First-principles data

Within ωB97X-D3(BJ), gaseous In(OH2)⁺ (singlet, cation of: aquaindium) is found to have a Hirshfeld charge q(In) of 0.79 e and a Hirshfeld charge on the aqua ligand of 0.21 e.